Computed values

- O₃ adsorption on TiN(111) carrying a complete F overlayer in the positions of the next N plane, molecular adsorbate, areal density 1.08 nm⁻²: rev-vdW-DF2 (remark: an idealized termination; at best metastable, as a reacted form is lower in r2SCAN+rVV10; a bond of the surface opens) shortest O-Ti bond length between adsorbate and surface 2.04 angstrom